* lone Pd adatom at a B-type step edge on the Pd(111) surface: r2SCAN+rVV10 (remark: this method missed its lab check on metal adatoms; the slab's magnetism may be an artefact) adsorption energy of the adatom attached to the step from the lower terrace, free-atom reference (negative = bound) -4.045 eV
* the reaction HCOOH* → HCO* + OH* on Ir(111) precovered with 2.5 Me-amd per nm², 1.61 nm² cell, Me-amd: N,N'-dimethylacetamidinate: rev-vdW-DF2 (remark: this method missed its lab check on clean surfaces' barriers; any barrier to entering the layer is left out) apparent activation energy relative to the gas-phase reactant -0.44 eV
* free-standing rutile (P42/mnm) TiO2(110) slab with 6 cation layers, 2×1 cell, bare, doped with 1 Ce for Ti per 38 Å² cell, dopants in the second cation layer: r2SCAN on r2SCAN+rVV10 geometries (remark: not checked against measurements) solution energy (taking up fluorite CeO2 and giving off rutile TiO2) 2.066 eV per Ce, Δ(E_vac,near − E_vac,far) on doping (faces near to and far from the dopants) 0.40 eV
* the reaction Ti(N(CH3)2)2Cl2* → Ti(CH3NCH2)(N(CH3)2)Cl2* + H* on Al-terminated Al3Ti(110) precovered with 5.0 C2H5 per nm², 1.4 nm² cell: RPBE//rev-vdW-DF2 (remark: the barrier may be too high, as the path starts above the reactants' lowest state; the program warned about an electronic state; the layer rearranges into a higher form than its reference, and a lower one may exist; it binds differently on the clean surface) transition-state energy relative to that on the clean surface, both referenced to the gas phase 1.51 eV
* vapor-phase oxidative addition (OA) step IrCl(CO)3 + HI → IrHClI(CO)3: PW6B95-D3(BJ)//ωB97X-D3(BJ) (remark: the same calculation in ωB97M-V missed its lab check on activation energies) enthalpy of activation at 298 K (singlet pathway, from separated reactants) 25.6 kJ mol⁻¹
* polar orthorhombic (Pca21) HfO2 with N on 3.12% of the anion sites and compensating vacancies on 1.56% of the O sites, (001) film at -2% biaxial strain, Hf32O61N2 cell, single domain, axis 1 the long one and 3 along the polarization as counted from fluorite: r2SCAN+rVV10 (remark: not checked against measurements) e33 piezoelectric coefficient -0.54 C m⁻², e31 piezoelectric coefficient -0.72 C m⁻², e32 piezoelectric coefficient -1.34 C m⁻², e15 piezoelectric coefficient 0.01 C m⁻², e24 piezoelectric coefficient 0.75 C m⁻²
* H–Si(100)(2×1) with one Si–H bond per dimer atom, band of the rock of CH3 bonded to C (mixed with the rock of CH2 bonded to two C; twist of CH2 bonded to two C; one mode per cell) at the reacting site after the step Si-H* + Ru(EtCp)(dmpd) → Si-Ru(EtCp)* + Hdmpd (dmpd = 2,4-dimethylpentadienyl), 1.2 nm² cell: DFT (PBEsol) (remark: the product may have lower forms) harm. freq. 1040 cm^-1
* gaseous F3NO, name: trifluoramine oxide: binary-encounter-Bethe (BEB) theory on Hartree-Fock orbitals with an ωB97M-V threshold (remark: this method missed its lab check) peak electron-impact TICS 5.54 Å²